DFT results

* cluster of 3 ruthenium atoms on a silanized, (101)-oriented α-cristobalite SiO₂ substrate with 2.4 trimethylsilyloxy and 2.4 OH groups per square nanometre, before reaction with the surface: r²SCAN+rVV10 (remark: this method missed its lab check; may include a change of the surface itself; an atom lies within the surface; rests on an intact structure that is metastable against reacting with the surface; the flat form isn't level) energy difference between heaped or upright and flat-lying structures (former minus latter) -0.02 eV
* 6-atom Mg cluster on bare C54-TiSi₂(001), before reaction with the surface: RPBE (remark: the same calculation in r2SCAN+rVV10 missed its lab check; a larger cell may hold a lower, longer shape; rests on an intact structure that is metastable against reacting with the surface; the thin slab distorts; the surface is metastable, as it has a lower form) energy difference between heaped or upright and flat-lying structures (former minus latter) 0.63 eV
* supported Au_2 cluster on a single layer of MoSe₂, before reaction with the surface: rev-vdW-DF2 (remark: the same calculation in r2SCAN+rVV10 missed its lab check) energy difference between heaped or upright and flat-lying structures (former minus latter) -0.30 eV
* Re_2 on clean GaN(101̄0), before reaction with the surface: PBEsol (remark: the same calculation in r2SCAN+rVV10 missed its lab check; rests on an intact structure that is metastable against reacting with the surface) energy difference between heaped or upright and flat-lying structures (former minus latter) 1.28 eV
* a 5-atom Bi cluster on Ru(0001), with a full layer of H in fcc hollows, unreacted with the surface: r²SCAN+rVV10 (remark: this method missed its lab check; a larger cell may hold a lower, longer shape) energy difference between heaped or upright and flat-lying structures (former minus latter) 0.88 eV
* Mg_3 on clean monoclinic HfO₂(1̄11), before reaction with the surface: r²SCAN+rVV10 (remark: this method missed its lab check) energy difference between heaped or upright and flat-lying structures (former minus latter) 0.69 eV
* supported Zn_4 cluster on a single layer of MoS₂, before reaction with the surface: rev-vdW-DF2 (remark: the same calculation in r2SCAN+rVV10 missed its lab check) energy difference between heaped or upright and flat-lying structures (former minus latter) -0.03 eV
* Nb4 cluster adsorbed on the bare theta-TaN(0001) surface with Ta termination, before reaction with the surface: RPBE (remark: the same calculation in r2SCAN+rVV10 missed its lab check) energy difference between heaped or upright and flat-lying structures (former minus latter) 1.09 eV
* Pt_6 on clean NiAl(110), before reaction with the surface: r²SCAN+rVV10 (remark: this method missed its lab check; a larger cell may hold a lower, longer shape) energy difference between heaped or upright and flat-lying structures (former minus latter) 0.77 eV
* 6-atom iridium cluster supported on fluorinated α-Al₂O₃(0001) at a bridging fluorine coverage of 15.3 nm⁻², before reaction with the surface: rev-vdW-DF2 (remark: the same calculation in r2SCAN+rVV10 missed its lab check; the flat form isn't level) energy difference between heaped or upright and flat-lying structures (former minus latter) -0.26 eV
* a 6-atom Sb cluster on monolayer 1T-SnS2, unreacted with the surface: r²SCAN+rVV10 (remark: this method missed its lab check; the flat form isn't level) energy difference between heaped or upright and flat-lying structures (former minus latter) -1.93 eV
* Fe_6 on clean MgO(100), before reaction with the surface: r²SCAN+rVV10 (remark: this method missed its lab check; the flat form isn't level) energy difference between heaped or upright and flat-lying structures (former minus latter) -1.49 eV